DFT-r2SCAN run on lanthanum nickel copper silicide La₂NiCu₃Si₄ in No. 115 finished: formation energy from the elements = -0.7 eV per atom